Computed values

Crystal  Symmetry  Case  Functional  max. power factor/τ (T = 300 K) [×10¹⁰ W/(m K² s)]  max. power factor/τ (T = 600 K) [×10¹⁰ W/(m K² s)]  max. power factor/τ (T = 900 K) [×10¹⁰ W/(m K² s)]
Ag$_{2}$F$_{8}$Sr  I422  mobile holes (h⁺)  r2SCAN+SOC  12  23  25